Computed values

[r2SCAN+rVV10] a single V adatom at a close-packed step of V(110) (remark: this method missed its lab check on barriers; the program warned about an electronic state; functionals disagree on its spin): ledge diffusion barrier, hopping at the foot of the step = 0.205 eV